First-principles data

tetragonal BeMg3S4 (I-42m) by DFT-r2SCAN -> V/N 20.3 A^3/atom